Simulation summary

Cs2NaNiPd2RhTe6 (C2/m), temperature: 300, bands: hse06, carriers: holes, doping: 19 by strained cells' levels (r²SCAN, without spin-orbit coupling) -> hole deformation potential 1.6 eV